| formula | case | theory | r$_{min}$(Ba–O_phosphoryl) [Å] | longest barium–phosphoryl O bond length [Å] | min. Ba–water bond length [Å] | max. barium–water bond length r(Ba–O$_{w}$) [Å] |
|---|---|---|---|---|---|---|
| [Ba(C$_{2}$H$_{5}$O$_{7}$P$_{2}$)(H$_{2}$O)$_{6}$]- (solvent: water) | distorted dodecahedral, singlet, ligand bound by 2 phosphoryl O, protonated at alcohol O and phosphoryl O; ligand, in any protonation state: 1-hydroxyethane-1,1-diphosphonate | B3LYP-D4/C-PCM with no outer waters | 2.697 | 2.733 | 2.815 | 2.938 |